Computed values

The yttrium–nitrogen complex (Y_Al–N_i) in AlN (charge +1, spin 1, about C1 symmetry, nucleus: Al with 5 N at 1.85 to 2.30 Å, 2.3 Å from the atom with the most spin) was studied in PBEsol on HSE06 geometries, where its ²⁷Al nuclear quadrupole coupling constant (NQCC) equals 16.9 MHz and its spin density integrated over the atom's Voronoi cell equals 0.025 electrons.

an O vacancy near the interface between amorphous Al2O3 and monolayer MoS2, Al2O3 on top (3.7 Å into the amorphous Al2O3 from interface 1, at a site bonded to 3 Al) was studied in r2SCAN+rVV10 (remark: one site in one model; one charge is only metastable; includes a wider rearrangement of the stack; the defect moves or rebonds away from this site; not converged with the cell's size; a lower structure may be missing; the same calculation in HSE06 missed its lab check), where its (+2/+1) charge transition level above the VBM of monolayer MoS2 equals 3.55 eV and its (+2/0) charge transition level above the VBM of monolayer MoS2 equals 2.88 eV.